Computed values

When Mg2Os(CN)6 (Immm) is calculated with r2SCAN+rVV10, the static dielectric constant is 4.
When CrHo<sub>2</sub>O<sub>6</sub> (I4<sub>1</sub>/acd, No. 142) is calculated with HSE06 (remark: 4f levels left out), the calculated band gap is 2.7 eV.
We ran PBEsol on B1 zinc oxide and found that its formation energy is -1.4 eV per atom. In experiments on ZnO (P63mc), the formation enthalpy is -85 kcal/mol (298 K).
When IrBa<sub>2</sub>B (Cmce, No. 64) is calculated with r2SCAN, the root-mean-square Fermi velocity is 2.46 10⁵ m/s.